Simulation summary

Formula	System	Method	Remark	VBM depth below vacuum [eV]
TiSSe	2D form, lattice parameters set to ZrSSe values	HSE06	-	6.22
WSeTe	2D form, -2.4% equibiaxial in-plane strain	r²SCAN	-	4.89
BiScSb2S6	2D form	r²SCAN	doubtful	6.44
Zr3Cl4F2	2D form, uniaxially strained in-plane by +1.5%, normal to a shortest lattice vector	AM05	-	3.98